Simulation summary

## MgHgSi2As4 [I-4, tetragonal]
r2SCAN+rVV10 results
E_f: -0.23 eV/atom

## Mg3ZnO4 [Pm-3m]
r2SCAN results
E_f: -2.64 eV/atom

## alpha-ZrNI [Pmmn]
r2SCAN+rVV10 results
E_f: -1.67 eV/atom

## SrZn2P2 [P-3m1, trigonal]
r2SCAN results
E_f: -0.84 eV/atom

## LaThSi3 [Cmcm, orthorhombic]
r2SCAN results
E_f: -0.71 eV/atom

## MnTeS [P3m1, trigonal]
r2SCAN+rVV10 results
E_f: -0.58 eV/atom

## HgZn2SeS2 [Cmc21]
r2SCAN+rVV10 results
E_f: -0.69 eV/atom

## L21 Co2ZrSn
r2SCAN results
E_f: -0.40 eV/atom

## CaCrO3 [Pnma, orthorhombic]
HSE06 results
E_f: -2.43 eV/atom

## β′-molybdic anhydride [P2_1/c, monoclinic]
r2SCAN+U results
E_f: -1.90 eV/atom
observed: MoO3 (molybdite, Pnma): formation enthalpy -745.2 kJ/mol (298 K)

## In4SnSe8 [R3m, rhombohedral]
r2SCAN+rVV10 results
E_f: -0.61 eV/atom

## PbZrO4 [P2/c, monoclinic]
HSEsol results
E_f: -2.22 eV/atom